DFT results

[optB86b-vdW] (SF₆)(SeF₆)₁₁ (P3̄): formation energy = -1.68 eV per atom